Sc2YN3 [P4/mmm, no. 123], point defect Y_Sc (q = 0) (site 2 of 3), 48-atom cell, μi = μi(pure element)
functional: SevenNet-l3i5 (machine-learned potential)
E_form: 0.49 eV